When sillimanite (Al2SiO5) is calculated with a fit to the RPA's screening (on r2SCAN's bands), the inverse range of the screening is 1.43 Å⁻¹.